According to r2SCAN+rVV10, the reaction SnCl4(g) → SnCl3* + Cl* (dissociative adsorption; the two halves go to the two atoms of one dimer) at whichever two nearby dimer atoms give the lowest path (bare Si and bare Si) on 2×1 reconstruction of the clean Si(001) surface (cell cross-section 2.36 nm² parallel to the surface) has a length of the newly formed Sn-Si bond in the product of 2.62 angstrom and a length of the newly formed Cl-Si bond in the product of 2.08 angstrom.